Computed values

formula; space group; theory; result; experimental value
Na8Mn4O11; P1, #1; r²SCAN+U; "electron density of states mass 7.8 m_e; effective density of conduction states at 300 K 5.5e+20 per cm³; distance to the next conduction band of its spin 0.06 eV; distance to the conduction bottom of the other spin 0.01 eV; hole mass 8.5 m_e; hole density of states mass 6.4 m_e"; -
K2SnF8; C2/m; DFT (r2SCAN); "electron density of states mass 40 m_e; effective density of conduction states at 300 K 6.3e+21 per cm³; distance to the next conduction band 2.67 eV; hole mass 13 m_e; hole density of states mass 12 m_e; effective density of valence states at 300 K 1e+21 per cm³"; -
Ni(UO2)2(AsO4)2·12H2O; P-1, #2; r²SCAN+U+rVV10; "electron density of states mass 34 m_e; effective density of conduction states at 300 K 4.9e+21 per cm³; distance to the next conduction band of its spin 0.00 eV; distance to the conduction bottom of the other spin 0.00 eV; hole density of states mass 14 m_e; effective density of valence states at 300 K 1.3e+21 per cm³"; -
C13H11N3O5; P21, #4; r²SCAN+rVV10; "electron density of states mass 21 m_e; effective density of conduction states at 300 K 2.5e+21 per cm³; distance to the next conduction band 0.00 eV; hole mass 27 m_e; hole density of states mass 19 m_e; effective density of valence states at 300 K 2e+21 per cm³"; -
SrGa2O4; Ama2; DFT (r2SCAN); "electron density of states mass 0.38 m_e; effective density of conduction states at 300 K 5.9e+18 per cm³; distance to the next conduction band 1.98 eV; hole mass 1.7 m_e; hole density of states mass 1.8 m_e; effective density of valence states at 300 K 6.2e+19 per cm³"; -
Ba3AlP3; Cmce, #64; r²SCAN+rVV10; "electron density of states mass 0.81 m_e; effective density of conduction states at 300 K 1.8e+19 per cm³; distance to the next conduction band 0.33 eV; hole mass 1.0 m_e; hole density of states mass 2.1 m_e; effective density of valence states at 300 K 7.7e+19 per cm³"; -
Sc2Si9B36C; Cm; DFT (r2SCAN); "electron density of states mass 0.82 m_e; effective density of conduction states at 300 K 1.9e+19 per cm³; distance to the next conduction band 0.11 eV; hole mass 0.82 m_e; hole density of states mass 1.7 m_e; effective density of valence states at 300 K 5.7e+19 per cm³"; -
Tl2PdF6; P-3m1; DFT (r2SCAN); "electron density of states mass 12 m_e; effective density of conduction states at 300 K 1.1e+21 per cm³; distance to the next conduction band 0.00 eV; hole mass 2.1 m_e; hole density of states mass 7.0 m_e; effective density of valence states at 300 K 4.7e+20 per cm³"; -
RbBaZnF6; Imma; DFT (r2SCAN); "electron density of states mass 16 m_e; effective density of conduction states at 300 K 1.6e+21 per cm³; hole mass 5.6 m_e; hole density of states mass 14 m_e; effective density of valence states at 300 K 1.4e+21 per cm³; distance to the next valence band of its spin 0.13 eV"; -
Na3Nd2HoSe6; C2/m; r²SCAN+rVV10; "electron density of states mass 1.3 m_e; effective density of conduction states at 300 K 3.6e+19 per cm³; distance to the next conduction band 0.36 eV; hole mass 1.0 m_e; hole density of states mass 2.1 m_e; effective density of valence states at 300 K 7.6e+19 per cm³"; -
Ge; P43212; DFT (r2SCAN); "electron density of states mass 0.28 m_e; effective density of conduction states at 300 K 3.7e+18 per cm³; distance to the next conduction band 0.31 eV; hole mass 0.30 m_e; hole density of states mass 1.8 m_e; effective density of valence states at 300 K 6.1e+19 per cm³"; Ge (phase not stated): hole mass = 0.37 m_e (4 K)
AgCuHgF6; P42nm, #102; DFT (r2SCAN); "electron density of states mass 1.2 m_e; effective density of conduction states at 300 K 3.3e+19 per cm³; distance to the next conduction band of its spin 0.00 eV; distance to the conduction bottom of the other spin 1.29 eV; hole mass 9.4 m_e; hole density of states mass 14 m_e"; -
C8H18Cl4N2O4Pt; P21/c; r²SCAN+rVV10; "electron density of states mass 2.6 m_e; effective density of conduction states at 300 K 1.1e+20 per cm³; distance to the next conduction band 0.27 eV; hole mass 11 m_e; hole density of states mass 14 m_e; effective density of valence states at 300 K 1.3e+21 per cm³"; -
AgRhSe2; R-3m, #166; DFT (r2SCAN); "electron density of states mass 0.85 m_e; effective density of conduction states at 300 K 2e+19 per cm³; distance to the next conduction band 2.15 eV; hole mass 1.5 m_e; hole density of states mass 4.7 m_e; effective density of valence states at 300 K 2.6e+20 per cm³"; -
C12H12Br2CdN2; C2/c, #15; r²SCAN+rVV10; "electron density of states mass 9.2 m_e; effective density of conduction states at 300 K 7e+20 per cm³; distance to the next conduction band 0.03 eV; hole mass 10 m_e; hole density of states mass 13 m_e; effective density of valence states at 300 K 1.2e+21 per cm³"; -
Rb3MnF5; I4/mcm; r²SCAN+U; "electron density of states mass 0.56 m_e; effective density of conduction states at 300 K 1e+19 per cm³; distance to the next conduction band of its spin 1.51 eV; hole density of states mass 43 m_e; effective density of valence states at 300 K 7.1e+21 per cm³; distance to the next valence band of its spin 0.00 eV"; -